{"compound": "low-density amorphous InGaZnO4 (5.53 g/cm³)", "system": "In atom (bonded to 5 O at 2.07 to 2.18 Å), defect-free quenched configuration #7", "method": "r²SCAN", "remark": "such values missed their lab check, which had only other elements; a learned potential made the glass", "quadrupole coupling C_Q of ¹¹⁵In [MHz]": 287, "field-gradient asymmetry η": 0.53}